Computed values

rhombohedral Ti₂BS (space group R-3m)
functional: r2SCAN
calculated density: 4.31 g/cc
formation energy ΔE_cp relative to the most competing phases: 127 meV per atom
cohesive energy: 5.79 eV/atom
DOS(E_F): 0.39 per eV per atom

monoclinic LiNiO₂ (space group C2/m)
functional: r2SCAN
calculated density: 4.89 g/cc
formation energy ΔE_cp relative to the most competing phases: 18 meV per atom
cohesive energy: 4.52 eV/atom
DOS(E_F): 0.14 per eV per atom
measured: LiNiO2 (rhombohedral CsCl2I type, R-3m): density 4.81 g/cm³

tetragonal RbAuO (space group I4/mmm)
functional: PBE
calculated density: 6.51 g/cc
formation energy ΔE_cp relative to the most competing phases: -76 meV per atom
cohesive energy: 3.16 eV/atom

orthorhombic Tl₂PdSe₂ (space group Cmc2₁)
functional: r²SCAN+rVV10
calculated density: 8.44 g/cc
formation energy ΔE_cp relative to the most competing phases: 38 meV per atom
cohesive energy: 3.31 eV/atom

Pb2Hf5O12 (space group C2)
functional: PBE
calculated density: 8.71 g/cc
formation energy ΔE_cp relative to the most competing phases: 46 meV per atom
cohesive energy: 6.89 eV/atom

monoclinic CrO₃ (space group C2/m)
functional: r²SCAN+rVV10
calculated density: 3.49 g/cc
formation energy ΔE_cp relative to the most competing phases: 76 meV per atom
cohesive energy: 4.70 eV/atom
measured: CrO3 (Ama2): cohesive energy 1733.6 kJ/mol, or 4.4919 eV per atom (298 K); CrO3 (orthorhombic, Ama2): density 2.82 g/cm³ (X-ray)

orthorhombic NaOH·2H₂O (space group Pmm2)
functional: r²SCAN+rVV10
calculated density: 1.66 g/cc
formation energy ΔE_cp relative to the most competing phases: 31 meV per atom
cohesive energy: 3.57 eV/atom

cubic Mn₃Co₄Sn (space group Im-3m)
functional: PBE
calculated density: 8.57 g/cc
formation energy ΔE_cp relative to the most competing phases: 57 meV per atom
cohesive energy: 4.36 eV/atom
DOS(E_F): 0.54 per eV per atom

monoclinic Ga₂SO₂(SO₄)₂F₂ (space group C2)
functional: r²SCAN+rVV10
calculated density: 3.15 g/cc
cohesive energy: 4.40 eV/atom

tetragonal RbAuI₂ (space group I-42m)
functional: r²SCAN+rVV10
calculated density: 5.60 g/cc
cohesive energy: 2.75 eV/atom

tetragonal VBO₄ (space group I-4)
functional: r2SCAN
calculated density: 2.48 g/cc
cohesive energy: 6.16 eV/atom

triclinic Tl₂PbSnF₆ (space group P1)
functional: r²SCAN+rVV10
calculated density: 7.58 g/cc
formation energy ΔE_cp relative to the most competing phases: 25 meV per atom

CsCuCl3 (space group P6122)
functional: r²SCAN+rVV10
calculated density: 3.80 g/cc
formation energy ΔE_cp relative to the most competing phases: -16 meV per atom
cohesive energy: 3.23 eV/atom

monoclinic Cs₃RbPb₄ (space group Cc)
functional: r2SCAN
calculated density: 5.45 g/cc
formation energy ΔE_cp relative to the most competing phases: 15 meV per atom
cohesive energy: 2.14 eV/atom

monoclinic LiBeH₃ (space group P2₁)
functional: r2SCAN
calculated density: 0.74 g/cc
formation energy ΔE_cp relative to the most competing phases: 23 meV per atom
cohesive energy: 2.73 eV/atom

orthorhombic WMo₂Re₅ (space group Cmmm)
functional: PBE
calculated density: 17.63 g/cc
formation energy ΔE_cp relative to the most competing phases: 146 meV per atom
cohesive energy: 7.39 eV/atom
DOS(E_F): 0.95 per eV per atom